According to PET-OMat-S (machine-learned potential), neutral Va(La) in LaIrSi₃ (space group #107) (25-atom cell, chemical potentials of the pure elements) has a formation energy of 4.5 eV. At the GGA-PBE level, a neutral Fe vacancy in Fe (space group I4/mmm) (32-atom cell, from the pure elements) shows a formation energy of 2.1 eV. As measured, Fe (α, Im-3m) has a vacancy formation energy of 1.61 eV. At the PET-MAD-S 1.6 (machine-learned potential) level, neutral Va(Pb) in TaPbS₂ (space group #194) (32-atom cell, chemical potentials of the pure elements) (remark: doubtful) shows a formation energy of 0.8 eV. At the GGA-PBEsol level, neutral Cd(Te) (next to 3 Cd and 1 Mg) in MgCdTe₂ (space group #160) (-2% biaxial strain in the (0001) plane (cubic {111}), 28-atom supercell, referenced to the pure elements) shows a formation energy of 3.2 eV.